Relaxed structures from a DFT study of Os on Zn's site in ZnO (P63mc)

They can include metastable forms and reference structures, such as a clean host or a free molecule. Learned potentials proposed many of the starting structures, and made any amorphous part.

A periodic cell (O150OsZn149, charge +3, net moment 1 μB), relaxed in DD-r2SCAN (23.1% exact exchange):
300
Lattice="16.1289 0 0 -8.0644 13.968 0 0 0 15.5288" pbc="T T T"
Zn 0.005 1.865 0.018
Zn 3.251 1.877 0.039
Zn 9.654 1.875 0.032
Zn 12.903 1.862 0.005
Zn 1.638 4.672 0.039
Zn 11.267 4.668 0.029
Zn 4.837 10.217 0.032
Zn 8.063 10.217 0.029
Zn 6.451 13.038 0.005
Zn -1.618 4.686 0.061
Zn -6.429 13.018 0.06
Zn 3.196 13.02 0.059
O -0.029 1.846 1.972
O 12.933 1.845 1.965
O 3.22 1.864 1.992
O 6.451 1.861 1.961
O 9.68 1.865 1.986
O -1.613 4.655 2.006
O 1.611 4.651 1.992
O 4.837 4.656 1.963
O 8.064 4.656 1.961
O 11.29 4.651 1.984
O -3.227 7.447 1.961
O -0.002 7.447 1.961
O 3.224 7.45 1.961
O 6.451 7.45 1.961
O 9.678 7.45 1.96
O -4.842 10.245 1.961
O -1.614 10.243 1.955
O 1.613 10.244 1.962
O 4.842 10.245 1.986
O 8.06 10.246 1.984
O -6.453 13.037 2.006
O -3.229 13.037 1.961
O 0 13.037 1.962
O 3.223 13.036 2.005
O 6.451 13.072 1.965
Zn 1.616 0.934 2.602
Zn 4.847 0.926 2.591
Zn 8.057 0.927 2.59
Zn 11.286 0.934 2.592
Zn 0.003 3.727 2.602
Zn 3.238 3.732 2.604
Zn 6.452 3.725 2.581
Zn 9.666 3.731 2.6
Zn 12.896 3.725 2.594
Zn -1.614 6.537 2.599
Zn 1.612 6.529 2.591
Zn 4.838 6.519 2.581
Zn 8.064 6.518 2.58
Zn 11.289 6.526 2.589
Zn -3.225 9.313 2.578
Zn -0.004 9.313 2.579
Zn 3.218 9.309 2.59
Zn 6.451 9.299 2.6
Zn 9.683 9.308 2.589
Zn -4.824 12.096 2.599
Zn -1.614 12.102 2.579
Zn 1.596 12.096 2.599
Zn 4.839 12.101 2.592
Zn 8.06 12.1 2.594
Zn 14.514 0.93 2.681
O 6.451 3.724 4.55
O 4.838 6.519 4.55
O 8.064 6.519 4.549
O -3.225 9.313 4.547
O -0.002 9.313 4.548
O -1.614 12.104 4.548
O 1.617 0.931 4.577
O 4.843 0.927 4.558
O 8.061 0.927 4.557
O 11.284 0.93 4.566
O 0.001 3.73 4.577
O 3.226 3.726 4.569
O 9.677 3.725 4.566
O 12.899 3.731 4.567
O -1.614 6.525 4.564
O 1.611 6.525 4.558
O 11.291 6.523 4.556
O 3.22 9.312 4.557
O 6.451 9.312 4.566
O 9.681 9.311 4.556
O -4.834 12.102 4.564
O 1.607 12.103 4.565
O 4.834 12.101 4.566
O 8.068 12.1 4.567
O 14.517 0.932 4.689
Zn 0.056 1.895 5.177
Zn 3.249 1.867 5.172
Zn 6.453 1.866 5.168
Zn 9.657 1.865 5.172
Zn 12.843 1.896 5.166
Zn -1.617 4.675 5.169
Zn 1.628 4.675 5.172
Zn 4.847 4.661 5.169
Zn 8.057 4.66 5.168
Zn 11.276 4.672 5.173
Zn 3.229 7.449 5.168
Zn 6.451 7.442 5.168
Zn 9.673 7.448 5.167
Zn -3.229 7.459 5.171
Zn 0.001 7.459 5.173
Zn -4.833 10.236 5.171
Zn -1.614 10.243 5.163
Zn 1.605 10.237 5.172
Zn 4.83 10.225 5.172
Zn 8.071 10.223 5.174
Zn -6.438 13.024 5.169
Zn -3.217 13.033 5.173
Zn -0.009 13.034 5.172
Zn 3.21 13.028 5.17
Zn 6.45 12.969 5.166
O 3.235 1.866 7.149
O 6.453 1.867 7.14
O 9.674 1.864 7.149
O 1.62 4.662 7.149
O 4.841 4.658 7.141
O 8.063 4.657 7.139
O 11.285 4.659 7.15
O 0 7.45 7.145
O 3.23 7.45 7.14
O 6.451 7.448 7.139
O 9.673 7.447 7.138
O -3.229 7.45 7.143
O -4.84 10.24 7.143
O -1.614 10.243 7.136
O 1.612 10.242 7.144
O 4.838 10.24 7.149
O 8.064 10.238 7.15
O -3.226 13.038 7.145
O -0.002 13.038 7.144
O 0.017 1.872 7.22
O 12.883 1.874 7.193
O -1.618 4.66 7.15
O -6.451 13.031 7.15
O 3.224 13.036 7.15
O 6.451 13.014 7.193
Zn 14.51 0.928 7.307
Zn 1.667 0.907 7.745
Zn 0.006 3.784 7.745
Zn 4.855 0.929 7.752
Zn 8.054 0.929 7.751
Zn 11.248 0.915 7.758
Zn 3.239 3.733 7.753
Zn 6.452 3.728 7.751
Zn 9.665 3.73 7.752
Zn 12.893 3.768 7.759
Zn -1.615 6.54 7.754
Zn 1.618 6.534 7.752
Zn 4.841 6.518 7.751
Zn 8.061 6.517 7.751
Zn 11.284 6.53 7.75
Zn -3.222 9.314 7.751
Zn -0.005 9.315 7.752
Zn 3.218 9.305 7.751
Zn 6.45 9.299 7.752
Zn 9.684 9.302 7.75
Zn -4.822 12.093 7.754
Zn -1.613 12.1 7.752
Zn 1.597 12.097 7.752
Zn 4.803 12.078 7.758
Zn 8.096 12.076 7.759
O 1.62 0.916 9.746
O 4.841 0.927 9.728
O 8.065 0.927 9.727
O -0.01 3.739 9.746
O 3.219 3.721 9.731
O 6.451 3.724 9.724
O 9.682 3.72 9.731
O -1.614 6.521 9.732
O 1.61 6.523 9.728
O 4.838 6.519 9.724
O 8.064 6.518 9.724
O 11.291 6.52 9.726
O -3.224 9.313 9.724
O -0.003 9.313 9.726
O 3.222 9.315 9.727
O 6.449 9.319 9.731
O 9.679 9.313 9.726
O -4.837 12.104 9.732
O -1.614 12.103 9.726
O 1.61 12.104 9.731
O 11.292 0.92 9.75
O 12.911 3.728 9.752
O 4.829 12.113 9.75
O 8.071 12.111 9.752
Zn 0.07 1.903 10.153
Zn 3.26 1.872 10.34
Zn 6.454 1.867 10.332
Zn 9.648 1.869 10.341
Zn 12.814 1.912 10.285
Zn 1.638 4.681 10.34
Zn 4.845 4.66 10.337
Zn 8.058 4.659 10.336
Zn 11.266 4.678 10.338
Zn 6.451 7.443 10.336
Zn 9.672 7.447 10.333
Zn -3.231 7.46 10.336
Zn 0.001 7.46 10.338
Zn 3.23 7.45 10.332
Zn -4.832 10.234 10.336
Zn -1.614 10.243 10.34
Zn 1.604 10.237 10.337
Zn 4.829 10.215 10.341
Zn 8.071 10.212 10.338
Zn 6.449 12.936 10.284
Zn -3.216 13.033 10.338
Zn -0.01 13.033 10.337
Zn -1.618 4.691 10.355
Zn -6.425 13.015 10.355
Zn 3.195 13.02 10.357
O 14.534 0.942 10.555
O 3.231 1.872 12.316
O 6.459 1.872 12.306
O 9.691 1.866 12.317
O -1.617 4.638 12.334
O 11.289 4.643 12.314
O 1.623 4.656 12.316
O 4.84 4.657 12.309
O 8.067 4.656 12.308
O -3.236 7.442 12.31
O 0.004 7.44 12.313
O 9.669 7.445 12.306
O 3.238 7.451 12.306
O 6.452 7.452 12.308
O -4.851 10.239 12.31
O -1.616 10.242 12.312
O 1.62 10.24 12.312
O 8.052 10.249 12.314
O 4.849 10.254 12.317
O -6.47 13.043 12.334
O -3.233 13.046 12.313
O 0 13.045 12.312
O 3.232 13.041 12.335
O 12.938 1.819 12.449
O 6.431 13.089 12.449
O -0.015 1.855 12.503
Os 14.572 0.964 12.63
Zn 4.874 0.935 12.936
Zn 8.048 0.934 12.935
Zn 6.454 3.734 12.932
Zn 9.657 3.734 12.947
Zn 1.634 6.548 12.936
Zn 4.847 6.517 12.932
Zn 8.057 6.515 12.932
Zn 11.273 6.533 12.934
Zn -1.619 6.561 12.939
Zn -3.227 9.312 12.928
Zn -0.003 9.312 12.928
Zn 3.22 9.297 12.935
Zn 6.449 9.291 12.947
Zn 9.681 9.291 12.934
Zn -4.805 12.079 12.939
Zn -1.615 12.103 12.928
Zn 1.575 12.084 12.939
Zn 1.809 0.847 13.05
Zn 11.148 0.864 13.039
Zn 3.25 3.739 12.952
Zn 0.025 3.938 13.05
Zn 12.88 3.871 13.03
Zn 4.709 12.016 13.039
Zn 8.179 12.013 13.03
O 14.511 0.929 14.653
O 4.83 0.933 14.901
O 8.071 0.932 14.9
O 3.219 3.721 14.913
O 6.451 3.723 14.899
O 9.682 3.721 14.909
O 12.911 3.722 14.948
O -1.614 6.51 14.9
O 1.61 6.51 14.901
O 4.836 6.519 14.899
O 8.065 6.519 14.899
O 11.291 6.51 14.899
O -3.229 9.31 14.895
O 0 9.31 14.895
O 3.23 9.318 14.9
O 6.45 9.319 14.909
O 9.671 9.318 14.899
O -4.847 12.11 14.9
O -1.615 12.107 14.895
O 1.615 12.107 14.902
O 8.066 12.114 14.948
O 1.608 0.925 14.957
O 11.294 0.923 14.957
O -0.008 3.724 14.957
O 4.833 12.113 14.957
Zn 6.452 1.863 15.525
Zn 4.846 4.66 15.526
Zn 8.058 4.659 15.525
Zn 6.451 7.443 15.525
Zn 9.676 7.449 15.524
Zn -3.23 7.455 15.525
Zn 0 7.455 15.526
Zn 3.226 7.45 15.525
Zn -4.837 10.238 15.525
Zn -1.614 10.243 15.517
Zn 1.607 10.237 15.526
Zn -3.221 13.035 15.526
Zn -0.008 13.035 15.526

A periodic cell (O150OsZn149, charge +2), relaxed in DD-r2SCAN (23.1% exact exchange):
300
Lattice="16.1289 0 0 -8.0644 13.968 0 0 0 15.5288" pbc="T T T"
Zn 3.239 1.872 0.024
Zn 9.662 1.872 0.024
Zn -1.614 4.677 0.041
Zn 1.627 4.664 0.024
Zn 11.273 4.664 0.024
Zn 4.839 10.226 0.024
Zn 8.062 10.226 0.024
Zn -6.435 13.027 0.041
Zn 3.207 13.027 0.041
O -0.024 1.849 1.962
O 12.925 1.849 1.962
O 3.223 1.865 1.983
O 6.45 1.862 1.964
O 9.678 1.865 1.983
O -1.614 4.658 1.996
O 1.613 4.654 1.983
O 4.838 4.656 1.964
O 8.063 4.656 1.964
O 11.288 4.654 1.983
O -3.227 7.449 1.963
O -0.002 7.449 1.963
O 6.45 7.449 1.964
O 3.224 7.45 1.964
O 9.677 7.45 1.964
O -4.841 10.244 1.963
O -1.614 10.243 1.959
O 1.612 10.244 1.963
O 4.84 10.244 1.983
O 8.061 10.244 1.983
O -6.451 13.036 1.996
O -3.228 13.037 1.963
O 0 13.037 1.963
O 3.223 13.036 1.996
O 6.45 13.063 1.962
Zn 1.611 0.936 2.585
Zn 4.843 0.928 2.588
Zn 8.058 0.928 2.588
Zn 11.289 0.936 2.585
Zn 0.002 3.723 2.585
Zn 3.233 3.73 2.596
Zn 6.45 3.725 2.583
Zn 9.667 3.73 2.596
Zn 12.898 3.723 2.585
Zn -1.614 6.532 2.594
Zn 1.611 6.525 2.588
Zn 4.837 6.519 2.583
Zn 8.063 6.519 2.583
Zn 11.289 6.525 2.588
Zn -3.225 9.313 2.58
Zn -0.003 9.313 2.58
Zn 3.219 9.309 2.588
Zn 6.45 9.302 2.596
Zn 9.682 9.309 2.588
Zn -4.829 12.099 2.594
Zn -1.614 12.103 2.58
Zn 1.6 12.099 2.594
Zn 4.841 12.104 2.585
Zn 8.059 12.104 2.585
Zn 14.515 0.931 2.652
O 1.616 0.931 4.562
O 4.841 0.928 4.557
O 8.06 0.928 4.557
O 11.284 0.931 4.562
O 0.001 3.729 4.562
O 3.226 3.726 4.564
O 6.45 3.725 4.552
O 9.675 3.726 4.564
O 12.9 3.729 4.562
O -1.614 6.524 4.562
O 1.61 6.523 4.557
O 4.837 6.519 4.552
O 8.063 6.519 4.552
O 11.29 6.523 4.557
O -3.226 9.313 4.55
O -0.003 9.313 4.55
O 3.22 9.311 4.557
O 6.45 9.311 4.564
O 9.681 9.311 4.557
O -4.835 12.103 4.562
O -1.614 12.104 4.55
O 1.607 12.103 4.562
O 4.835 12.102 4.562
O 8.066 12.102 4.562
O 14.515 0.931 4.654
Zn 0.044 1.888 5.162
Zn 3.241 1.865 5.17
Zn 6.45 1.865 5.169
Zn 9.66 1.865 5.17
Zn 12.857 1.888 5.162
Zn -1.614 4.669 5.166
Zn 1.622 4.669 5.17
Zn 4.843 4.659 5.171
Zn 8.058 4.659 5.171
Zn 11.279 4.669 5.17
Zn 3.227 7.448 5.169
Zn 6.45 7.444 5.171
Zn 9.674 7.448 5.169
Zn -3.228 7.457 5.172
Zn 0 7.457 5.172
Zn -4.835 10.239 5.172
Zn -1.614 10.243 5.167
Zn 1.606 10.239 5.172
Zn 4.831 10.228 5.17
Zn 8.069 10.228 5.17
Zn -6.442 13.031 5.166
Zn -3.221 13.034 5.172
Zn -0.008 13.034 5.172
Zn 3.214 13.031 5.166
Zn 6.45 12.985 5.162
O 3.229 1.865 7.145
O 6.45 1.866 7.141
O 9.671 1.865 7.145
O -1.614 4.657 7.144
O 1.616 4.659 7.145
O 4.839 4.657 7.142
O 8.062 4.657 7.142
O 11.284 4.659 7.145
O -3.228 7.45 7.145
O 0 7.45 7.145
O 3.227 7.448 7.141
O 6.45 7.448 7.142
O 9.673 7.448 7.141
O -4.84 10.243 7.145
O -1.614 10.243 7.139
O 1.612 10.243 7.145
O 4.837 10.238 7.145
O 8.063 10.238 7.145
O -6.452 13.036 7.144
O -3.227 13.038 7.145
O -0.002 13.038 7.145
O 3.224 13.036 7.144
O 0.013 1.871 7.185
O 12.887 1.871 7.185
O 6.45 13.02 7.185
Zn 14.515 0.931 7.384
Zn 1.649 0.917 7.757
Zn 4.847 0.93 7.754
Zn 8.054 0.93 7.754
Zn 11.251 0.917 7.757
Zn 3.233 3.73 7.755
Zn 6.45 3.727 7.755
Zn 9.668 3.73 7.755
Zn 0.005 3.765 7.757
Zn 12.895 3.765 7.757
Zn -1.614 6.531 7.756
Zn 1.615 6.527 7.754
Zn 4.839 6.518 7.755
Zn 8.062 6.518 7.755
Zn 11.285 6.527 7.754
Zn -3.224 9.314 7.755
Zn -0.004 9.314 7.755
Zn 3.219 9.305 7.754
Zn 6.45 9.302 7.755
Zn 9.682 9.305 7.754
Zn -4.829 12.099 7.756
Zn -1.614 12.102 7.755
Zn 1.601 12.099 7.756
Zn 4.806 12.08 7.757
Zn 8.094 12.08 7.757
O 1.621 0.923 9.739
O 4.84 0.928 9.728
O 8.061 0.928 9.728
O 11.28 0.923 9.739
O -0.003 3.737 9.739
O 3.221 3.723 9.731
O 6.45 3.724 9.727
O 9.68 3.723 9.731
O 12.904 3.737 9.739
O -1.614 6.518 9.733
O 1.61 6.522 9.728
O 4.837 6.519 9.727
O 8.064 6.519 9.727
O 11.29 6.522 9.728
O -3.226 9.313 9.728
O -0.003 9.313 9.728
O 3.221 9.312 9.728
O 6.45 9.316 9.731
O 9.68 9.312 9.728
O -4.84 12.106 9.733
O -1.614 12.104 9.728
O 1.612 12.106 9.733
O 4.826 12.102 9.739
O 8.075 12.102 9.739
Zn 0.081 1.91 10.294
Zn 3.25 1.868 10.344
Zn 6.45 1.866 10.34
Zn 9.65 1.869 10.344
Zn 12.82 1.91 10.294
Zn 1.63 4.676 10.344
Zn 4.842 4.659 10.341
Zn 8.059 4.659 10.341
Zn 11.271 4.676 10.344
Zn 3.227 7.448 10.34
Zn 6.45 7.444 10.341
Zn 9.673 7.448 10.34
Zn -3.228 7.456 10.342
Zn 0 7.456 10.342
Zn -4.835 10.239 10.342
Zn -1.614 10.243 10.344
Zn 1.606 10.239 10.342
Zn 4.83 10.218 10.344
Zn 8.071 10.218 10.344
Zn 6.45 12.942 10.294
Zn -3.221 13.035 10.342
Zn -0.008 13.035 10.342
Zn -1.614 4.677 10.356
Zn -6.435 13.027 10.356
Zn 3.207 13.027 10.356
O 14.515 0.931 10.475
O 3.22 1.867 12.319
O 6.45 1.868 12.312
O 9.681 1.867 12.319
O -1.614 4.639 12.333
O 1.613 4.65 12.319
O 11.288 4.65 12.319
O 4.837 4.656 12.313
O 8.064 4.656 12.313
O -3.231 7.444 12.315
O 0.002 7.444 12.315
O 3.229 7.447 12.312
O 9.671 7.447 12.312
O 6.45 7.45 12.313
O -4.847 10.243 12.315
O -1.614 10.243 12.315
O 1.619 10.243 12.315
O 4.844 10.245 12.319
O 8.057 10.245 12.319
O -6.467 13.045 12.333
O -3.231 13.043 12.315
O 0.002 13.043 12.315
O 3.239 13.045 12.333
O 0.01 1.869 12.4
O 12.891 1.869 12.4
O 6.45 13.024 12.4
Os 14.515 0.931 12.605
Zn 4.853 0.934 12.938
Zn 8.048 0.934 12.938
Zn 3.239 3.734 12.946
Zn 6.45 3.73 12.935
Zn 9.661 3.733 12.946
Zn -1.614 6.542 12.939
Zn 1.622 6.531 12.938
Zn 4.842 6.516 12.935
Zn 8.059 6.516 12.935
Zn 11.279 6.531 12.938
Zn -3.227 9.312 12.931
Zn -0.002 9.312 12.931
Zn 3.219 9.297 12.938
Zn 6.45 9.295 12.946
Zn 9.682 9.297 12.938
Zn -4.82 12.094 12.939
Zn -1.614 12.105 12.931
Zn 1.591 12.094 12.939
Zn 1.716 0.892 13.016
Zn 11.184 0.892 13.016
Zn 0.017 3.835 13.016
Zn 12.884 3.835 13.016
Zn 4.751 12.035 13.016
Zn 8.15 12.035 13.016
O 14.515 0.931 14.716
O 1.61 0.927 14.947
O 4.832 0.933 14.904
O 8.069 0.933 14.904
O 11.291 0.927 14.947
O -0.006 3.725 14.947
O 3.222 3.723 14.91
O 6.45 3.724 14.903
O 9.679 3.723 14.91
O 12.906 3.725 14.947
O -1.614 6.514 14.904
O 1.611 6.513 14.904
O 4.836 6.519 14.903
O 8.064 6.519 14.903
O 11.29 6.513 14.904
O -3.228 9.311 14.899
O 0 9.311 14.899
O 3.229 9.316 14.904
O 6.45 9.316 14.91
O 9.672 9.316 14.904
O -4.844 12.108 14.904
O -1.614 12.107 14.899
O 1.615 12.108 14.904
O 4.835 12.11 14.947
O 8.066 12.11 14.947
Zn -0.022 1.85 15.518
Zn 6.45 1.863 15.526
Zn 12.923 1.85 15.518
Zn 4.842 4.659 15.526
Zn 8.059 4.659 15.526
Zn 3.225 7.449 15.526
Zn 6.45 7.445 15.526
Zn 9.675 7.449 15.526
Zn -3.229 7.454 15.525
Zn 0 7.454 15.525
Zn -4.837 10.24 15.525
Zn -1.614 10.243 15.519
Zn 1.609 10.24 15.525
Zn -3.223 13.036 15.525
Zn -0.005 13.036 15.525
Zn 6.45 13.061 15.518

A periodic cell (O150OsZn149, charge +1, net moment 3 μB), relaxed in DD-r2SCAN (23.1% exact exchange):
300
Lattice="16.1289 0 0 -8.0644 13.968 0 0 0 15.5288" pbc="T T T"
Zn 3.243 1.876 0.01
Zn -1.624 4.687 0.032
Zn 1.635 4.677 0.028
Zn 3.228 7.448 0.007
Zn -3.237 7.462 0.001
Zn -0.006 7.462 0.005
Zn 1.599 10.242 0.005
Zn 4.831 10.213 0.028
Zn 8.061 10.221 0.01
Zn -6.454 13.038 0.009
Zn -0.017 13.04 0.001
Zn 3.193 13.031 0.032
O 12.945 1.838 1.905
O -0.011 1.856 1.954
O 3.229 1.867 1.977
O 6.457 1.862 1.967
O 9.687 1.861 1.968
O 11.296 4.648 1.968
O -1.612 4.664 1.994
O 1.621 4.66 1.991
O 4.845 4.656 1.966
O 8.07 4.653 1.963
O 3.227 7.449 1.974
O 6.454 7.444 1.966
O 9.68 7.445 1.967
O -3.229 7.454 1.97
O -0.003 7.454 1.973
O -4.845 10.247 1.967
O -1.62 10.247 1.967
O 1.608 10.243 1.973
O 4.839 10.233 1.991
O 8.062 10.238 1.977
O -6.456 13.039 1.976
O -3.232 13.04 1.968
O -0.006 13.038 1.97
O 3.219 13.032 1.994
O 6.452 13.049 1.954
Zn 1.617 0.935 2.576
Zn 4.846 0.932 2.585
Zn 8.071 0.932 2.582
Zn 11.312 0.94 2.552
Zn 14.524 0.926 2.618
Zn 0.004 3.726 2.575
Zn 3.239 3.729 2.594
Zn 6.458 3.725 2.582
Zn 9.679 3.724 2.583
Zn 12.906 3.701 2.553
Zn -1.618 6.531 2.594
Zn 1.61 6.529 2.593
Zn 4.841 6.517 2.586
Zn 8.067 6.513 2.582
Zn 11.292 6.512 2.582
Zn -3.231 9.316 2.584
Zn -0.009 9.317 2.587
Zn 3.215 9.309 2.593
Zn 6.454 9.298 2.594
Zn 9.68 9.305 2.585
Zn -4.839 12.106 2.587
Zn -1.62 12.108 2.584
Zn 1.599 12.103 2.594
Zn 4.839 12.101 2.575
Zn 8.063 12.1 2.576
O 11.297 0.932 4.535
O 12.905 3.718 4.535
O 1.621 0.931 4.555
O 4.845 0.931 4.556
O 8.069 0.93 4.553
O 14.525 0.926 4.618
O 0.004 3.729 4.555
O 3.231 3.726 4.563
O 6.456 3.725 4.553
O 9.683 3.722 4.554
O -1.615 6.524 4.562
O 1.61 6.526 4.561
O 4.84 6.517 4.557
O 8.066 6.514 4.553
O 11.293 6.515 4.553
O -3.229 9.315 4.555
O -0.006 9.315 4.557
O 3.218 9.31 4.561
O 6.453 9.306 4.563
O 9.68 9.307 4.556
O -4.84 12.106 4.558
O -1.617 12.107 4.555
O 1.606 12.105 4.562
O 4.837 12.1 4.555
O 8.068 12.098 4.555
Zn 12.875 1.879 5.15
Zn 0.04 1.885 5.153
Zn 3.241 1.866 5.17
Zn 6.458 1.864 5.168
Zn 9.678 1.86 5.163
Zn -1.618 4.663 5.155
Zn 1.623 4.667 5.165
Zn 4.848 4.657 5.174
Zn 8.069 4.653 5.17
Zn 11.293 4.656 5.163
Zn 3.229 7.448 5.173
Zn 6.455 7.441 5.174
Zn 9.679 7.442 5.168
Zn -3.23 7.455 5.172
Zn -0.003 7.457 5.175
Zn -4.839 10.243 5.172
Zn -1.618 10.246 5.172
Zn 1.605 10.242 5.175
Zn 4.834 10.229 5.165
Zn 8.069 10.228 5.17
Zn -6.447 13.034 5.167
Zn -3.226 13.037 5.172
Zn -0.007 13.038 5.172
Zn 3.217 13.037 5.155
Zn 6.452 12.991 5.153
O 3.233 1.868 7.144
O 6.459 1.865 7.14
O 9.689 1.859 7.137
O 11.299 4.647 7.137
O -1.617 4.657 7.131
O 1.621 4.662 7.138
O 4.845 4.655 7.145
O 8.073 4.651 7.142
O 3.23 7.447 7.142
O 6.455 7.444 7.145
O 9.679 7.442 7.139
O -3.231 7.452 7.142
O -0.004 7.453 7.145
O -4.846 10.247 7.143
O -1.619 10.247 7.142
O 1.608 10.244 7.145
O 4.837 10.233 7.138
O 8.063 10.234 7.144
O -6.459 13.041 7.144
O -3.233 13.041 7.143
O -0.005 13.04 7.142
O 3.223 13.04 7.131
O 0.016 1.873 7.172
O 12.906 1.86 7.16
O 6.45 13.017 7.172
Zn 14.528 0.924 7.423
Zn 0.004 3.768 7.749
Zn 4.803 12.08 7.749
Zn 1.648 0.924 7.764
Zn 4.851 0.934 7.756
Zn 8.069 0.933 7.755
Zn 11.277 0.92 7.77
Zn 3.233 3.733 7.76
Zn 6.458 3.725 7.759
Zn 9.682 3.722 7.757
Zn 12.906 3.741 7.77
Zn -1.618 6.527 7.755
Zn 1.613 6.529 7.754
Zn 4.841 6.517 7.76
Zn 8.067 6.512 7.759
Zn 11.29 6.513 7.755
Zn -3.231 9.315 7.757
Zn -0.008 9.316 7.76
Zn 3.216 9.306 7.754
Zn 6.448 9.301 7.76
Zn 9.681 9.299 7.756
Zn -4.837 12.104 7.76
Zn -1.618 12.108 7.757
Zn 1.603 12.105 7.755
Zn 8.088 12.078 7.764
O 1.636 0.938 9.739
O 4.85 0.935 9.727
O 8.078 0.933 9.725
O 11.321 0.922 9.736
O 3.223 3.732 9.734
O 6.458 3.725 9.73
O 9.693 3.715 9.729
O 12.927 3.702 9.736
O 0.004 3.767 9.719
O -1.621 6.526 9.726
O 1.605 6.536 9.724
O 4.837 6.519 9.731
O 8.067 6.513 9.73
O 11.296 6.505 9.725
O -3.237 9.32 9.728
O -0.014 9.32 9.73
O 3.206 9.309 9.724
O 6.443 9.31 9.734
O 9.68 9.3 9.727
O -4.854 12.114 9.732
O -1.625 12.111 9.728
O 1.602 12.108 9.726
O 4.804 12.081 9.719
O 8.07 12.082 9.738
Zn 6.467 1.864 10.346
Zn 0.119 1.957 10.333
Zn 8.076 4.649 10.345
Zn 4.848 4.658 10.348
Zn 3.225 7.45 10.343
Zn 6.454 7.44 10.348
Zn 9.684 7.435 10.346
Zn -3.235 7.459 10.343
Zn -0.009 7.461 10.346
Zn -4.847 10.248 10.346
Zn 1.599 10.245 10.347
Zn -1.625 10.25 10.346
Zn 6.429 12.885 10.333
Zn -3.234 13.041 10.346
Zn -0.013 13.039 10.343
Zn 3.262 1.876 10.354
Zn 9.688 1.856 10.353
Zn 12.876 1.878 10.417
Zn 11.301 4.649 10.353
Zn -1.617 4.679 10.364
Zn 1.631 4.691 10.356
Zn 4.817 10.209 10.356
Zn 8.071 10.204 10.354
Zn -6.458 13.04 10.359
Zn 3.203 13.029 10.364
O 14.618 0.872 10.479
O 3.22 1.876 12.323
O 6.445 1.867 12.315
O 9.665 1.858 12.32
O -1.637 4.71 12.33
O 1.634 4.709 12.322
O 4.841 4.656 12.318
O 8.069 4.653 12.315
O 11.287 4.669 12.32
O 3.23 7.447 12.312
O 6.452 7.447 12.318
O -3.25 7.476 12.313
O -0.01 7.465 12.32
O 9.67 7.452 12.315
O 1.594 10.244 12.32
O 4.803 10.197 12.322
O 8.05 10.241 12.323
O -4.864 10.26 12.316
O -1.634 10.255 12.317
O -0.036 13.044 12.313
O 3.167 13.03 12.33
O -6.485 13.056 12.328
O -3.254 13.05 12.316
O 12.831 1.904 12.379
O 0.077 2.101 12.39
O 6.283 12.85 12.39
Os 14.771 0.783 12.61
Zn 4.839 0.941 12.94
Zn 8.053 0.935 12.939
Zn 3.226 3.742 12.943
Zn 6.456 3.728 12.934
Zn 9.682 3.722 12.932
Zn 4.84 6.517 12.936
Zn 8.064 6.513 12.934
Zn 11.281 6.526 12.939
Zn -1.64 6.575 12.946
Zn 1.613 6.565 12.949
Zn -3.25 9.334 12.936
Zn -0.026 9.327 12.938
Zn 3.186 9.288 12.949
Zn 6.436 9.303 12.943
Zn 9.669 9.306 12.94
Zn -4.855 12.115 12.939
Zn -1.644 12.115 12.936
Zn 1.55 12.101 12.946
Zn 1.64 0.941 12.973
Zn 11.263 0.92 12.965
Zn 12.899 3.754 12.965
Zn -0.001 3.937 13.028
Zn 4.654 12 13.028
Zn 8.069 12.076 12.973
O 14.607 0.879 14.698
O 1.628 0.937 14.927
O 4.842 0.937 14.909
O 8.073 0.933 14.91
O 11.307 0.916 14.932
O 3.226 3.733 14.913
O 6.456 3.725 14.905
O 9.686 3.719 14.904
O 12.925 3.717 14.932
O -1.62 6.534 14.914
O 1.607 6.529 14.917
O 4.835 6.52 14.907
O 8.066 6.514 14.905
O 11.293 6.51 14.91
O -3.238 9.32 14.906
O -0.013 9.319 14.908
O 3.213 9.311 14.917
O 6.444 9.307 14.913
O 9.674 9.306 14.909
O -4.849 12.112 14.907
O -1.626 12.112 14.906
O 1.596 12.103 14.914
O 8.067 12.089 14.927
O 0.001 3.756 14.969
O 4.811 12.089 14.969
Zn 12.969 1.824 15.43
Zn 0.011 1.871 15.505
Zn 6.46 1.865 15.526
Zn 9.688 1.862 15.527
Zn 11.296 4.646 15.527
Zn 4.848 4.658 15.525
Zn 8.073 4.651 15.521
Zn 6.454 7.44 15.525
Zn 9.679 7.441 15.526
Zn -4.849 10.248 15.527
Zn -1.625 10.25 15.526
Zn -3.235 13.043 15.527
Zn 6.449 13.022 15.505
